{"formula": "MoGd3O7", "sg": "Pnma, No. 62", "xc": "r2SCAN+U", "effective density of states in the valence band at 300 K [cm^-3]": 4.6e+20, "valence-band separation Ev1 − Ev2 within the VBM spin channel [eV]": 0.00, "absolute energy difference between the majority- and minority-spin VBMs [eV]": 1.20}
{"formula": "VTiNaCl6", "sg": "C2/c, No. 15", "xc": "r2SCAN+U", "effective density of states in the valence band at 300 K [cm^-3]": 6.1e+20, "valence-band separation Ev1 − Ev2 within the VBM spin channel [eV]": 0.00, "absolute energy difference between the majority- and minority-spin VBMs [eV]": 2.25}
{"formula": "C4H4N2NiO10V4", "sg": "Cmcm, No. 63", "xc": "r2SCAN+rVV10", "effective density of states in the valence band at 300 K [cm^-3]": 4.7e+20, "valence-band separation Ev1 − Ev2 within the VBM spin channel [eV]": 0.00, "absolute energy difference between the majority- and minority-spin VBMs [eV]": 1.76}
{"formula": "RbZn2MnCl8", "sg": "P-1", "xc": "r2SCAN+U+rVV10", "effective density of states in the valence band at 300 K [cm^-3]": 1.2e+20, "valence-band separation Ev1 − Ev2 within the VBM spin channel [eV]": 0.09, "absolute energy difference between the majority- and minority-spin VBMs [eV]": 0.09}
{"formula": "CoCuLa2O6", "sg": "P2_1/c, No. 14", "xc": "r2SCAN+U", "effective density of states in the valence band at 300 K [cm^-3]": 2.8e+19, "valence-band separation Ev1 − Ev2 within the VBM spin channel [eV]": 0.00, "absolute energy difference between the majority- and minority-spin VBMs [eV]": 0.16}
{"formula": "TlSn2VF8", "sg": "P-1", "xc": "r2SCAN+U", "effective density of states in the valence band at 300 K [cm^-3]": 2e+20, "valence-band separation Ev1 − Ev2 within the VBM spin channel [eV]": 0.09, "absolute energy difference between the majority- and minority-spin VBMs [eV]": 0.47}
{"formula": "Ir6La4O19", "sg": "I23, No. 197", "xc": "r2SCAN", "effective density of states in the valence band at 300 K [cm^-3]": 7.8e+19, "valence-band separation Ev1 − Ev2 within the VBM spin channel [eV]": 0.03, "absolute energy difference between the majority- and minority-spin VBMs [eV]": 0.05}
{"formula": "Lu2Co(SO4)2(TeO3)2", "sg": "P-1", "xc": "r2SCAN+U", "effective density of states in the valence band at 300 K [cm^-3]": 3.9e+20, "valence-band separation Ev1 − Ev2 within the VBM spin channel [eV]": 0.16, "absolute energy difference between the majority- and minority-spin VBMs [eV]": 0.13}